First-principles data

amorphous SiO₂ surface with an OH density of 4.1 nm⁻², reaction O-H* + MoCl5 → O-MoCl4* + HCl at a full inhibitor layer of trimethoxy(phenyl)silane (bound by SiPh(OMe)3 + H* → SiC8H11O2* + CH4O; 2.1 per nm²), less one molecule per cell,, 1.45 nm² cell by r2SCAN+rVV10 (remark: not checked against measurements; one patch of a glass that a learned potential made; the reference layer relaxed to a lower form; the slab has a lower form) -> energy of the transition state with respect to the separated reactants 0.04 eV, surface reaction barrier starting from the adsorbed state 1.22 eV, ΔE_TS, inhibited minus uninhibited surface, each at its best site 0.45 eV, reaction energy from the separated reactants to the adsorbed products -0.77 eV, E(separated products) − E(separated reactants) -0.43 eV
clean (110) facet of Mo, reaction SiH3(NiPr2) → SiH2(NiPr2)* + H* (SiH3(NiPr2) = (diisopropylamino)silane) at a full inhibitor layer of butanethiol (bound by BuSH → C4H9S* + ½ H2; 5.9 per nm²), less one molecule per cell,, 1.54 nm² cell by rev-vdW-DF2//r2SCAN+rVV10 (remark: not checked against measurements; the top may be a constrained point on the way into the layer) -> energy of the transition state with respect to the separated reactants 0.93 eV
amorphous Al₂O₃ surface with an OH density of 7.2 nm⁻², reaction O-H* + Si2H6 → O-SiH3* + SiH4, 1.11 nm² cell by ωB97M-V//r2SCAN+rVV10 (remark: r2SCAN+rVV10 missed its lab check on barriers; one patch of a glass that a learned potential made; other bonds change too; the slab has a lower form) -> energy of the transition state with respect to the separated reactants 0.28 eV
amorphous Si₃N₄ film surface with NH₂ and NH site densities of 4.3 and 4.3 nm⁻², respectively, reaction N-H* + Hf(NMe2)4 → N-Hf(NMe2)3* + HNMe2 (Hf(NMe2)4 = tetrakis(dimethylamido)hafnium) at a full inhibitor layer of acetic acid (bound by AcOH + NH2* → C2H3O2* + NH3; 4.3 per nm²), 1.16 nm² cell by rev-vdW-DF2//r2SCAN+rVV10 (remark: not checked against measurements; its edge-sharing tetrahedra may be unusually reactive; one patch of a glass that a learned potential made; the slab has a lower form) -> energy of the transition state with respect to the separated reactants 0.70 eV, surface reaction barrier starting from the adsorbed state 1.39 eV, ΔE_TS, inhibited minus uninhibited surface, each at its best site 1.33 eV, reaction energy from the separated reactants to the adsorbed products 0.38 eV, E(separated products) − E(separated reactants) 0.06 eV